Simulation summary

According to PBEsol, Co2PdSc3 (#123) (remark: without LO-TO splitting) has a highest-frequency Γ mode without LO–TO splitting of 291 1/cm.
According to HSE06, WRu3CoSi5 (P4mm) has a DOS near EF (about ±0.2 eV) of 0.383 states/eV per atom.
According to r²SCAN, a (11-20)-oriented film of C2Hf4InSb (with a thickness of about 8 Å, orientation given in the ordered crystal's own axes) has an E_vac − EF of 3.68 eV.
According to PBEsol, a (111) film of Rb2ZrBr6 (about 12 Å thick (on the ordered crystal's own axes)) has an ionization energy of 6.30 eV.
At the r²SCAN level, substitutional Si on the Ga site in GaScTa (#129) (1 in every 8 substituted) shows a substitutional energy of -0.60 eV.
At the vdW-DF3-opt1 level, AsK2PSi (#46) shows a mixing enthalpy with respect to Ibam K2SiP2 and Ibam K2SiAs2 of 3.154 meV/atom.
At the PET-MAD-S 1.6 (machine-learned potential) level, C3MoY3 (#63) shows a compression modulus of 101 GPa.
According to PBEsol, substitutional Au on the Hf site (15-fold site) in Ge3Hf5 (#193) (1 in every 20 substituted) has a DOS near EF (about ±0.4 eV) of 0.500 states/eV per atom.